DFT results

According to DFT (r2SCAN), SnAg$_{14}$Mg (space group P4/mmm) has a bulk modulus of 96 GPa.

According to DFT (r2SCAN), Pt$_{5}$Pr (space group P6/mmm) has a bulk modulus of 199 GPa.

At the DFT (r2SCAN) level, Co$_{3}$Mn$_{2}$Ge (space group Cmmm) shows a bulk modulus of 178 GPa.

According to DFT (r2SCAN), Y$_{4}$C$_{7}$ (space group P2$_{1}$/c) has a bulk modulus of 118 GPa.

According to DFT (r2SCAN), GaCu$_{2}$F$_{6}$ (space group Pnnm) has a bulk modulus of 48 GPa.

At the r2SCAN+rVV10 level, FeK$_{3}$S$_{3}$ (space group P2$_{1}$/c) shows a bulk modulus of 23 GPa.

At the r2SCAN+rVV10 level, Cu$_{2}$Ba$_{2}$Se$_{2}$S (space group C2/m) shows a bulk modulus of 55 GPa.

According to DFT (r2SCAN), Mo$_{4}$AlS$_{8}$ (space group R3m) has a bulk modulus of 98 GPa.

According to r2SCAN+rVV10, NaVO2(IO3)2·H2O (space group P21) has a bulk modulus of 33 GPa.

According to DFT (r2SCAN), Sc2MgPd4Al (space group P4/mmm) has a bulk modulus of 125 GPa.

According to DFT (r2SCAN), Zn$_{5}$Pd$_{2}$Sr (space group Immm) has a bulk modulus of 64 GPa.

At the r2SCAN+U level, CsFeF4 (space group Pmma) shows a bulk modulus of 49 GPa.

At the DFT (r2SCAN) level, AlGa$_{3}$Y$_{3}$Ge$_{2}$ (space group P-62m) shows a bulk modulus of 76 GPa.

At the DFT (r2SCAN) level, Ni$_{4}$Ti$_{4}$Ge$_{7}$ (space group I4/mmm) shows a bulk modulus of 160 GPa.

According to DFT (r2SCAN), K5La4Si4O16F (space group I-4) has a bulk modulus of 92 GPa.

According to DFT (r2SCAN), V$_{4}$CrS$_{8}$ (space group P6$_{3}$/mmc) has a bulk modulus of 66 GPa.